Q: What does a fit to the RPA's screening (on r²SCAN's bands) give for SnAs2O7 in No. 5?
A: The inverse range of the screening is 1.38 Å⁻¹.

Q: What does a fit to the RPA's screening (on r²SCAN's bands) give for Al2CaSe4 in No. 97?
A: The inverse range of the screening is 1.20 Å⁻¹.

Task: estimate the a fit to the RPA's screening (on r²SCAN's bands) result for calcium magnesium nitride in No. 164.
Answer: inverse range of the screening 1.32 Å⁻¹

Q: What does a fit to the RPA's screening (on r²SCAN's bands) give for Cd2RaP2 in No. 139?
A: The inverse range of the screening is 1.26 Å⁻¹.

Q: What does a fit to the RPA's screening (on r²SCAN's bands) give for SnZrBa2O6 in No. 225?
A: The inverse range of the screening is 1.45 Å⁻¹.

Task: estimate the a fit to the RPA's screening (on r²SCAN's bands) result for plumbous chloride in No. 225.
Answer: inverse range of the screening 1.22 Å⁻¹

Task: estimate the a fit to the RPA's screening (on r²SCAN's bands) result for caesium silver bismuth bromide in No. 225.
Answer: inverse range of the screening 1.12 Å⁻¹

Q: What does a fit to the RPA's screening (on r²SCAN's bands) give for K6BiH2I in Fm-3m?
A: The inverse range of the screening is 1.07 Å⁻¹.

Q: What does a fit to the RPA's screening (on r²SCAN's bands) give for antifluorite dicalcium silicide?
A: The inverse range of the screening is 1.12 Å⁻¹.

Task: estimate the a fit to the RPA's screening (on r²SCAN's bands) result for AgCsH2 in No. 167.
Answer: inverse range of the screening 1.15 Å⁻¹

Q: What does a fit to the RPA's screening (on r²SCAN's bands) give for lithium metaphosphate in No. 15?
A: The inverse range of the screening is 1.44 Å⁻¹.

Q: What does a fit to the RPA's screening (on r²SCAN's bands) give for Zn2MgN2 in No. 164?
A: The inverse range of the screening is 1.40 Å⁻¹.

Q: What does a fit to the RPA's screening (on r²SCAN's bands) give for Ruddlesden–Popper SnCs2I2Cl2?
A: The inverse range of the screening is 1.10 Å⁻¹.

Task: estimate the a fit to the RPA's screening (on r²SCAN's bands) result for PbSrBr4 in No. 2.
Answer: inverse range of the screening 1.18 Å⁻¹

Task: estimate the a fit to the RPA's screening (on r²SCAN's bands) result for MgS4 in No. 5.
Answer: inverse range of the screening 1.23 Å⁻¹

Task: estimate the a fit to the RPA's screening (on r²SCAN's bands) result for zincblende magnesium selenide in No. 216.
Answer: inverse range of the screening 1.13 Å⁻¹

Q: What does a fit to the RPA's screening (on r²SCAN's bands) give for SrAgAs in P63/mmc?
A: The inverse range of the screening is 1.25 Å⁻¹.

Task: estimate the a fit to the RPA's screening (on r²SCAN's bands) result for GeAsH in P213.
Answer: inverse range of the screening 1.20 Å⁻¹

Task: estimate the a fit to the RPA's screening (on r²SCAN's bands) result for ZnCdBa4P4 in No. 8.
Answer: inverse range of the screening 1.19 Å⁻¹

Q: What does a fit to the RPA's screening (on r²SCAN's bands) give for delafossite LuAgO2 in R-3m?
A: The inverse range of the screening is 1.38 Å⁻¹.

Q: What does a fit to the RPA's screening (on r²SCAN's bands) give for RbK2Ag3As2 in R-3m?
A: The inverse range of the screening is 1.16 Å⁻¹.

Task: estimate the a fit to the RPA's screening (on r²SCAN's bands) result for cubic barium difluoride in No. 225.
Answer: inverse range of the screening 1.39 Å⁻¹

Q: What does a fit to the RPA's screening (on r²SCAN's bands) give for Li2NaP in No. 59?
A: The inverse range of the screening is 1.07 Å⁻¹.

Task: estimate the a fit to the RPA's screening (on r²SCAN's bands) result for rubidium tin tribromide in No. 62.
Answer: inverse range of the screening 1.09 Å⁻¹